Computed values

trigonal Al2Pt2YMg [P-3m1, #164]; GGA-PBEsol; heat of formation -1.0 eV atom⁻¹
tetragonal AlRh2B2 [I4/mmm, #139]; GGA-PBEsol; heat of formation -0.5 eV atom⁻¹
tetragonal Ga5CuTe8 [P-42m, #111]; TM (remark: doubtful: it includes the strain energy of another functional's geometry); heat of formation -0.3 eV atom⁻¹
rhombohedral Zn4NiY [R3m, #160]; GGA-PBEsol; heat of formation -0.3 eV atom⁻¹